{"compound": "zincblende boron phosphide", "space_group": "F-43m", "system": "interstitial tantalum atom", "method": "DD-RSH-CAM", "minimum Ta–B interatomic distance in charge state +1 [Å]": 2.08, "minimum Ta–B interatomic distance in charge state 0 [Å]": 2.07, "minimum Ta–B interatomic distance in charge state -1 [Å]": 2.10}